DFT results

## wurtzite beryllium oxide, point defect Ta_{Be}
G0W0 from r2SCAN + r2SCAN relaxation energies results
remark: not converged with the cell's size; spin-orbit coupling matters here, and is left out; less sure for a partly filled d or f shell; a charge may not be stable; an unsure finite-size correction; the host's gap may be too narrow; not checked against measurements
transition level above valence band (-3/-4): 10.34 eV

## an adatom of Cl on free-standing monolayer 1T-ZrS2
r2SCAN+rVV10+SOC results
remark: one charge is never the lowest in HSE06 (negative U); such values missed their lab check
transition level above valence band (+1/0): 0.90 eV
transition level below conduction band (+1/0): 0.60 eV
transition level relative to the vacuum level (+1/0): -5.86 eV
transition level above valence band (0/-1): 0.21 eV
transition level below conduction band (0/-1): 1.28 eV
transition level relative to the vacuum level (0/-1): -6.54 eV

## rutile tin dioxide (P4_2/mnm, #136), point defect V_{O}, in its lowest form at each charge
r2SCAN results
remark: not checked against measurements
transition level above valence band (+1/0): 1.53 eV
pressure coefficient of the transition level's height above the valence band (+1/0): -4 meV/GPa
pressure coefficient of the transition level's depth below the conduction band (+1/0): 57 meV/GPa

## ferroelectric lithium niobate, point defect Ru_{Nb}
DD-RSH-CAM results
remark: less sure for a partly filled d or f shell
transition level above valence band (-2/-3): 4.74 eV
transition level below conduction band (-2/-3): 1.56 eV

## Nb on S's site in free-standing monolayer 2H-WS2
HSE06 results
remark: such values missed their lab check
transition level above valence band (+1/0): 0.83 eV
transition level below conduction band (+1/0): 1.54 eV
transition level relative to the vacuum level (+1/0): -5.29 eV
transition level above valence band (0/-1): 2.37 eV
transition level below conduction band (0/-1): -0.01 eV
transition level relative to the vacuum level (0/-1): -3.74 eV

## zinc-blende indium arsenide (F-43m, #216), point defect Se_{As}
HSE06 + a hydrogenic model with r2SCAN's band mass results
remark: spin-orbit coupling matters here, and is left out; this method missed its lab check
transition level above valence band (+1/0): 0.43 eV
transition level below conduction band (+1/0): 0.00 eV

## silicon-I, As_{Si}–C_{Si} pair, in its lowest form at each charge
HSE06 results
remark: the pair may not be bound
transition level above valence band (0/-1): 0.89 eV
pressure coefficient of the transition level's height above the valence band (0/-1): -2 meV/GPa
pressure coefficient of the transition level's depth below the conduction band (0/-1): -16 meV/GPa

## ordered Sc0.125Al0.875N (Cm, #8), point defect Mo_{Sc}, an ordered alloy
G0W0 from r2SCAN + r2SCAN relaxation energies results
remark: less sure for a partly filled d or f shell; an unsure finite-size correction; the host's gap may be too narrow; not converged with the cell's size; not checked against measurements
transition level above valence band (+3/+2): 1.57 eV

## indium gallium zinc oxide (R3m, #160), point defect Si_{i}
HSE06 + a hydrogenic model with r2SCAN's band mass results
remark: a lower state may be missing; a less sure level; the host's gap may be too narrow; this method missed its lab check
transition level above valence band (+2/+1): 2.93 eV
transition level below conduction band (+2/+1): 0.11 eV
transition level above valence band (+1/0): 3.01 eV
transition level below conduction band (+1/0): 0.03 eV

## w-aluminum nitride, point defect N_{Al}, net spin 0 μB at charge 0 and 1 μB at charge -1, in a metastable form at charge -1
HSE06 results
transition level above valence band (0/-1): 3.03 eV
transition level below conduction band (0/-1): 2.57 eV

## monoclinic hafnium oxide, point defect Cu_{Hf}, net spin 1 μB at charge -2 and 0 μB at charge -3
r2SCAN results
remark: this method missed its lab check
transition level above valence band (-2/-3): 3.50 eV
transition level below conduction band (-2/-3): 1.09 eV

## dysprosium oxide (Ia-3, #206), point defect Mo_{Dy}, on the 8a site with 6 O neighbours at a mean 2.28 Å
r2SCAN with HSE06 band edges results
remark: less sure for a partly filled d or f shell; a charge may not be stable; the host's gap may be too narrow
transition level above valence band (0/-1): 5.43 eV
transition level below conduction band (0/-1): 0.03 eV

## substitutional N at the O site in a-InGaZnO with In:Ga:Zn = 10:1:1, at an O site originally bonded to In at 2.09 Å, In at 2.15 Å, In at 2.26 Å, In at 2.42 Å
r2SCAN results
remark: a learned potential made the glass; not checked against measurements, and a related check on crystals missed; one site in one model; includes a lasting rearrangement of the glass
transition level above valence band (+1/-1): 0.63 eV

## interstitial C inside the layer of free-standing monolayer InSe
HSE06 results
remark: such values missed their lab check
transition level above valence band (-1/-2): 2.51 eV
transition level below conduction band (-1/-2): -0.24 eV
transition level relative to the vacuum level (-1/-2): -3.93 eV

## rock-salt magnesium oxide, point defect Cr_{Mg}
r2SCAN with HSE06 band edges results
remark: less sure for a partly filled d or f shell; the host's gap may be too narrow; this method missed its lab check
transition level above valence band (+2/+1): 0.98 eV
transition level below conduction band (+2/+1): 5.56 eV
transition level above valence band (+1/0): 4.84 eV
transition level below conduction band (+1/0): 1.70 eV

## O2-substituted 1T-ZrSe2 single layer, O2 on the Se sublattice, free-standing
r2SCAN+rVV10+SOC results
remark: depends on the cell's size; the same atoms are lower as another defect; one charge is never the lowest in HSE06 (negative U); such values missed their lab check
transition level above valence band (0/-1): 0.22 eV
transition level below conduction band (0/-1): 0.47 eV
transition level relative to the vacuum level (0/-1): -5.61 eV